Computed values

monoclinic HfO2 (space group P21/c), N on O's site next to interstitial H, on the O site with 3 Hf neighbours at a mean 2.08 Å, net spin 1 μB at charge +3 and 0 μB at charge +2, in a metastable form at charge +3
functional: DD-r²SCAN
remark: it has rearranged away from the named sites; one charge is never the lowest (negative U); the pair isn't bound at some charges; the carrier changes its orbital on the way; the host also self-traps holes; from an extrapolated curve; such barriers missed their lab check, and real ones can be far lower
classical hole trapping barrier from configuration-coordinate potential energy curves, defect charge +2 before capture: 0.03 eV

α-quartz silica, substitutional Re impurity at the Si site, total magnetic moment 1 μB for q = +2 and 2 μB for q = +1
functional: r2SCAN
remark: such barriers missed their lab check, and real ones can be far lower
classical hole trapping barrier from configuration-coordinate potential energy curves, defect charge +1 before capture: 0.02 eV
Marcus activation energy for hole capture by the defect in charge state +1: 0.02 eV

β-silicon nitride (space group P6_3/m, No. 176), substitutional As impurity at the Si site, total spin moment of 1 μB in the 0 charge state and 0 μB in the -1 charge state, with a metastable structure in the 0 charge state
functional: r2SCAN
remark: it has rearranged away from the named sites; one charge is never the lowest (negative U); from an extrapolated curve; such barriers missed their lab check, and real ones can be far lower
classical hole trapping barrier from configuration-coordinate potential energy curves, defect charge -1 before capture: 0.07 eV

beta-Ga2O3 (space group C2/m), interstitial Ga, net spin 0 μB at charge +3 and 1 μB at charge +2
functional: DD-r²SCAN
remark: one charge is never the lowest (negative U); from an extrapolated curve; such barriers missed their lab check, and real ones can be far lower
classical barrier to electron trapping by the defect in charge state +3, from configuration-coordinate curves: 0.02 eV
Marcus barrier for conduction-band electron capture by the +3 charge state: 0.03 eV